Simulation summary

Formula	Method	Remark	Result
fcc Pt (100)/tetragonal Ca2ZnN2 (001) interface	r2SCAN+rVV10	this method failed a lab check: work of separation	work of interfacial separation 2.03 J/m2
Ca(001) on C-ended WC(0001) (tungsten carbide structure)	r2SCAN+rVV10	-	work of separation (WoS) 3.49 J/m2; W_ad (capped at 2γ_metal) 1.10 J/m2; Young contact angle θ_Y 0 °; interface distance d_int 1.67 Å
hexagonal Ta2AlC (0001)/hexagonal Ti (10-11) interface, lattice match 3	r2SCAN+rVV10	-	work of interfacial separation 5.30 J/m2; shortest nearest-neighbour distance across the interface 2.79 Å; Φ(Ta2AlC) − Φ(Ti) 1.19 eV
fcc Ag (110)/tetragonal PbTiO3 (100) interface, lattice match 2	r2SCAN+rVV10	this method failed a lab check: work of separation	work of interfacial separation 1.01 J/m2
Sb(0001) on TiN(110) (rock salt structure)	r2SCAN+rVV10	-	work of separation (WoS) 1.29 J/m2; W_ad (capped at 2γ_metal) 0.601 J/m2; Young contact angle θ_Y 0 °; interface distance d_int 2.51 Å
interface between Ni (111) and Sc2O3 (110)	r2SCAN+rVV10	this method failed a lab check: a work of adhesion's change between two substrates	work of separation (WoS) 1.41 J/m2; W_ad (capped at 2γ_metal) 1.41 J/m2; Young contact angle θ_Y 116 °
cubic LaP (100)/monoclinic Ga2O3 (100) interface	r2SCAN+rVV10	-	work of interfacial separation 0.579 J/m2; shortest nearest-neighbour distance across the interface 2.83 Å; interface dipole barrier -0.237 eV
cubic LaB6 (111)/hexagonal V2AlC (0001) interface	r2SCAN+rVV10	-	work of interfacial separation 4.16 J/m2; shortest nearest-neighbour distance across the interface 2.30 Å; Φ(LaB6) − Φ(V2AlC) -0.953 eV
PbFCl-type LaSF (001)/cubic PbS (100) interface	r2SCAN+rVV10	-	work of interfacial separation 1.07 J/m2; shortest nearest-neighbour distance across the interface 2.71 Å; interface dipole barrier 0.868 eV
rhombohedral Ca2PI (0001)/hexagonal WSe2 (0001) interface	r2SCAN+rVV10	-	work of interfacial separation 0.159 J/m2; shortest nearest-neighbour distance across the interface 3.83 Å; interface dipole barrier -0.114 eV
hexagonal NbSi2 (0001)/trigonal MgO2H2 (0001) interface	r2SCAN+rVV10	this method failed a lab check: work of separation	work of interfacial separation 0.549 J/m2
CsCl-type HoHg (111)/rhombohedral NiTiO3 (0001) interface	r2SCAN+rVV10	this method failed a lab check: work of separation	work of interfacial separation 3.79 J/m2